Calculated properties

elpasolite-type (NH4)2NaVF6 / DFT (r2SCAN) / D_calc: 2.54 g cm⁻³ / formation energy with respect to competing phases: 8 meV/atom / cohesive energy: 3.89 eV atom⁻¹
BaPbMn2O6 (P63mc) / DFT (r2SCAN) / D_calc: 7.38 g cm⁻³ / cohesive energy: 4.97 eV atom⁻¹
Rb2CrF4 (P2_1/c) / r2SCAN+U+rVV10 / D_calc: 3.88 g cm⁻³ / formation energy with respect to competing phases: 90 meV/atom
L21 Co2HfSi / DFT (PBE) / D_calc: 10.18 g cm⁻³ / formation energy with respect to competing phases: 155 meV/atom / cohesive energy: 5.80 eV atom⁻¹ / D(EF): 0.21 per eV per atom
ThGe2O6 (C2/m) / DFT (r2SCAN) / D_calc: 7.04 g cm⁻³ / cohesive energy: 5.94 eV atom⁻¹
Sr7Cr2H2O9 (Immm) / r2SCAN+U+rVV10 / D_calc: 5.12 g cm⁻³ / formation energy with respect to competing phases: 0 meV/atom
Sr2AuH6 (I4/mmm) / DFT (PBEsol) / D_calc: 5.98 g cm⁻³ / D(EF): 0.10 per eV per atom
CrRuCl6 (C2) / r2SCAN+U+rVV10 / D_calc: 3.42 g cm⁻³ / formation energy with respect to competing phases: 8 meV/atom
TiCu4In (F-43m) / DFT (r2SCAN) / D_calc: 8.34 g cm⁻³ / formation energy with respect to competing phases: 18 meV/atom / cohesive energy: 3.86 eV atom⁻¹ / D(EF): 0.56 per eV per atom
Li5Nb3O6F2 (Cm), no spin / DFT (r2SCAN) / D_calc: 4.31 g cm⁻³ / cohesive energy: 5.55 eV atom⁻¹
rhombohedral LaAlO3 (R-3c) / DFT (r2SCAN) / D_calc: 6.51 g cm⁻³ / cohesive energy: 6.83 eV atom⁻¹ [measured: density 6.51 g/cm³ (pseudocubic perovskite, single crystal, 298 K)]
chalcopyrite CuGaSe2 (I-42d) / DFT (r2SCAN) / D_calc: 5.55 g cm⁻³ / formation energy with respect to competing phases: -42 meV/atom / cohesive energy: 3.52 eV atom⁻¹ [measured: density 5.56 g/cm³ (chalcopyrite), cohesive energy 3.456 eV per atom (mass spectrometry)]
NiH (Fm-3m) / DFT (PBEsol) / D_calc: 8.02 g cm⁻³ / D(EF): 0.38 per eV per atom
Ni2SiP (Pmn2_1) / DFT (r2SCAN) / D_calc: 6.11 g cm⁻³ / formation energy with respect to competing phases: 43 meV/atom / cohesive energy: 4.78 eV atom⁻¹ / D(EF): 0.44 per eV per atom
NaZn2InSn (P4/nmm) / DFT (r2SCAN) / D_calc: 5.62 g cm⁻³ / cohesive energy: 2.01 eV atom⁻¹ / D(EF): 0.27 per eV per atom
Na2ThGe2O7 (P-1) / DFT (r2SCAN) / D_calc: 4.87 g cm⁻³ / formation energy with respect to competing phases: 40 meV/atom / cohesive energy: 5.43 eV atom⁻¹
FeScO2(OH)2 (Cc) / r2SCAN+U / D_calc: 3.89 g cm⁻³
Ca2Pt2AlH2 (C2/c), no spin / DFT (r2SCAN) / D_calc: 6.35 g cm⁻³ / cohesive energy: 4.24 eV atom⁻¹ / D(EF): 0.22 per eV per atom
rhombohedral HgMnO3 / DFT (PBE) / D_calc: 9.25 g cm⁻³ / formation energy with respect to competing phases: 171 meV/atom / cohesive energy: 3.65 eV atom⁻¹
FeVO4 (C222_1) / r2SCAN+U / D_calc: 2.27 g cm⁻³ / formation energy with respect to competing phases: 56 meV/atom [measured: FeVO4 (phase not stated): density 3.65 g/cm³ (crystalline phase)]
SrZnPF (P4/nmm) / r2SCAN+rVV10 / D_calc: 4.71 g cm⁻³ / formation energy with respect to competing phases: -14 meV/atom / cohesive energy: 4.16 eV atom⁻¹
CaNi5 (P6/mmm) / DFT (PBE) / D_calc: 6.67 g cm⁻³ / formation energy with respect to competing phases: 1 meV/atom / cohesive energy: 4.39 eV atom⁻¹ / D(EF): 1.10 per eV per atom [measured: density 6.5 g/cm³]
VMn2Zn (Fm-3m) / DFT (PBEsol) / D_calc: 7.84 g cm⁻³ / D(EF): 0.30 per eV per atom
VRhP (Pnma) / DFT (PBE) / D_calc: 7.75 g cm⁻³ / formation energy with respect to competing phases: -3 meV/atom / cohesive energy: 5.66 eV atom⁻¹ / D(EF): 0.34 per eV per atom
CaFeO3 (Im-3) / DFT (PBEsol) / D_calc: 4.69 g cm⁻³ / D(EF): 0.27 per eV per atom
NaBaVO4 (Cmcm) / DFT (r2SCAN) / D_calc: 4.09 g cm⁻³ / formation energy with respect to competing phases: 49 meV/atom / cohesive energy: 5.53 eV atom⁻¹
CsHg5Cl11 (C2/m) / r2SCAN+rVV10 / D_calc: 5.38 g cm⁻³ / formation energy with respect to competing phases: -6 meV/atom / cohesive energy: 2.16 eV atom⁻¹
LiInPb2 (P2/m) / DFT (r2SCAN) / D_calc: 8.30 g cm⁻³ / cohesive energy: 2.53 eV atom⁻¹ / D(EF): 0.36 per eV per atom
YFeSnH (P4/nmm) / DFT (r2SCAN) / D_calc: 6.62 g cm⁻³ / formation energy with respect to competing phases: 99 meV/atom / cohesive energy: 4.04 eV atom⁻¹ / D(EF): 0.37 per eV per atom
ordered Zr0.5Ti0.5Si (Pmc2_1) / DFT (r2SCAN) / D_calc: 4.97 g cm⁻³ / formation energy with respect to competing phases: 43 meV/atom / cohesive energy: 5.77 eV atom⁻¹ / D(EF): 0.25 per eV per atom
SrCu2As4 (Fddd) / DFT (r2SCAN) / D_calc: 5.66 g cm⁻³ / formation energy with respect to competing phases: 39 meV/atom / cohesive energy: 3.41 eV atom⁻¹ / D(EF): 0.23 per eV per atom
BeBO3 (P2/c) / DFT (PBE) / D_calc: 2.46 g cm⁻³ / formation energy with respect to competing phases: 317 meV/atom / cohesive energy: 5.83 eV atom⁻¹ / D(EF): 0.38 per eV per atom